Simulation summary

methylated amorphous SiO2 (a model of SiOCH), with 2.8 Si-CH3 and 1.4 OH per nm², reaction OH* + APTES → C9H22NO3Si* + H2O (APTES = (3-aminopropyl)triethoxysilane), 1.45 nm² cell, gas at 10 Pa
functional: transition-state theory on r²SCAN+rVV10
remark: this method missed its lab check on sticking probabilities; one patch of a glass that a learned potential made; the slab may have a lower form; with estimated vibrations
log10 of the attempt frequency for reaction from the adsorbed state in s⁻¹ at 250 °C: 11.1
log10 of the first-order rate constant for reaction of the adsorbed species, in s⁻¹, at 250 °C: -4.1

pristine Ru(0001), reaction HfCp(NMe2)3 → Hf(C5H5)(NMe2)2* + NMe2* (HfCp(NMe2)3 = (cyclopentadienyl)tris(dimethylamido)hafnium) at a full inhibitor layer of iodoethane (bound by EtI → C2H4* + I* + ½ H2; 2.5 per nm²), 1.57 nm² periodic slab, gas held at 10 Pa
functional: transition-state theory on r²SCAN+rVV10
remark: not checked against measurements; from a constrained structure, not a true saddle; the inhibitors move aside, over an unknown barrier; with estimated vibrations
log10 of the attempt frequency for reaction from the adsorbed state in s⁻¹ at 250 °C: 8.4
log10 of the first-order rate constant for reaction of the adsorbed species, in s⁻¹, at 250 °C: -15.6

pristine Cu(111), reaction Ru(dmbd)(CO)3 → Ru(dmbd)(CO)2* + CO* (Ru(dmbd)(CO)3 = tricarbonyl(2,3-dimethylbutadiene)ruthenium) at a full inhibitor layer of ethanol (bound by EtOH → C2H5O* + ½ H2; 4.7 per nm²), less one molecule per cell,, 1.48 nm² periodic slab, gas held at 10 Pa
functional: transition-state theory on r²SCAN+rVV10
remark: not checked against measurements; an unconfirmed saddle; the inhibitors move aside, over an unknown barrier; the top may be a constrained point on the way into the layer; with estimated vibrations
log10 of the attempt frequency for reaction from the adsorbed state in s⁻¹ at 250 °C: 11.1
log10 of the first-order rate constant for reaction of the adsorbed species, in s⁻¹, at 250 °C: 5.9

bare TiN(100) surface, reaction [C4H9S]* + MoOCl4 → Cl* + [C4H9S]MoOCl3* at a full inhibitor layer of butanethiol (bound by BuSH → C4H9S* + ½ H2; 5.6 per nm²), less one molecule per cell,, 1.78 nm² periodic slab, gas held at 10 Pa
functional: transition-state theory on r²SCAN+rVV10
remark: not checked against measurements; from a constrained structure, not a true saddle; the adsorbed precursor is ionized, so this holds only at about one per cell; the reference layer relaxed to a lower form; the top may be a constrained point on the way into the layer; with estimated vibrations
log10 of the attempt frequency for reaction from the adsorbed state in s⁻¹ at 400 °C: 12.2
log10 of the first-order rate constant for reaction of the adsorbed species, in s⁻¹, at 400 °C: 8.7

amorphous Al2O3 surface with an OH density of 7.2 nm⁻², reaction O-H* + MoCl5 → O-MoCl4* + HCl at a full inhibitor layer of 1-octanethiol (bound by OctSH + OH* → C8H17S* + H2O; 4.5 per nm²), 1.11 nm² periodic slab, gas held at 10 Pa
functional: transition-state theory on r²SCAN+rVV10
remark: not checked against measurements; a higher saddle may lie on the way; from a constrained structure, not a true saddle; one patch of a glass that a learned potential made; the slab has a lower form; with estimated vibrations
log10 of the attempt frequency for reaction from the adsorbed state in s⁻¹ at 400 °C: 10.3
log10 of the first-order rate constant for reaction of the adsorbed species, in s⁻¹, at 400 °C: -8.8

a-Si3N4 with 4.3 NH2/nm² and 4.3 NH/nm², reaction Mo(CO)6 → MoC6O6(NH2)* (in which the surface's Si-N bond parts, with what it took from the surface in brackets) at a full inhibitor layer of pivalic acid (bound by tBuCOOH + NH2* → C5H9O2* + NH3; 3.4 per nm²), less one molecule per cell,, 1.16 nm² periodic slab, gas held at 10 Pa
functional: transition-state theory on r²SCAN+rVV10
remark: not checked against measurements; its edge-sharing tetrahedra may be unusually reactive; one patch of a glass that a learned potential made; the slab has a lower form; with estimated vibrations
log10 of the attempt frequency for reaction from the adsorbed state in s⁻¹ at 250 °C: 12.2
log10 of the first-order rate constant for reaction of the adsorbed species, in s⁻¹, at 250 °C: -10.5

bare Mo(110), reaction AlEt3 → AlEt2* + Et* (AlEt3 = triethylaluminium), 1.12 nm² cell, gas at 10 Pa
functional: transition-state theory on r²SCAN+rVV10
remark: this method missed its lab check on sticking probabilities
log10 of the attempt frequency for reaction from the adsorbed state in s⁻¹ at 250 °C: 13.0
log10 of the first-order rate constant for reaction of the adsorbed species, in s⁻¹, at 250 °C: 11.9

pristine W(110), reaction [C2H3O2]* + Hf(NO3)4 → NO3* + [C2H3O2]Hf(NO3)3* at a full inhibitor layer of acetic acid (bound by AcOH → C2H3O2* + ½ H2; 7.4 per nm²), 1.48 nm² periodic slab, gas held at 10 Pa
functional: transition-state theory on r²SCAN+rVV10
remark: not checked against measurements; from a constrained structure, not a true saddle; the adsorbed precursor is ionized, so this holds only at about one per cell; with estimated vibrations
log10 of the attempt frequency for reaction from the adsorbed state in s⁻¹ at 250 °C: 11.2
log10 of the first-order rate constant for reaction of the adsorbed species, in s⁻¹, at 250 °C: -28.8